Simulation summary

According to PBEsol, the band of the Si-Si stretch of SiH3 bonded to Si (mixed with the motion of the slab's own bonds; one mode per cell) at the reacting site after the step SiH4(g) → SiH3* + H* (at two neighbouring top atoms (bare Si and bare Si)) on Si(111) slab with H atoms on the remaining surface sites (1.2 nm² supercell) (remark: the product may have lower forms) has an average length of the bonds undergoing the stretching vibration of 2.342 Å. According to r2SCAN + T-matrix and Boltzmann transport, a Ge$_{\mathrm{B}}$ center in cubic AsB ([defect] = 1×10²⁰ cm⁻³, q = +1, ignoring scattering from mobile carriers) (remark: this method missed its lab check on dopants that give free carriers) has a phonon heat conductivity at a temperature of 200 K of 255 W/(m·K), a phonon heat conductivity at a temperature of 400 K of 163 W/(m·K) and a phonon heat conductivity at a temperature of 600 K of 125 W/(m·K). According to DD-r2SCAN, a vanadium substitutional in diamond (C) (minimum-energy configuration at every charge state) has a relaxation volume ΔV$_{rel}$ of the 0 charge state of 10.9 Å3, a minimum dE_f/dε over defect orientations for biaxial tensile strain in the (001) plane, charge state 0 of -596 meV/%, an upper bound over defect orientations of the formation energy change per unit tensile biaxial strain in the (001) plane, defect charge 0 of -511 meV/%, a lowest slope of formation energy vs. tensile strain among defect orientations, uniaxial stress along [110], charge 0 of -295 meV/% and a maximum ∂E$_{form}$/∂ε over orientations, uniaxial tension along [110] with lateral relaxation, charge state 0 of -253 meV/%. According to r2SCAN+rVV10, an isolated Ru atom on suspended defect-free single-layer 2H-WSe$_2$, strained 4% biaxially in tension (adatom at its adsorption site, supercell with 81 sheet atoms) has an E$_{HOMO}$ vs. vacuum level on the side with the atom of -4.88 eV and a LUMO energy relative to the vacuum level on the atom's side of -4.10 eV.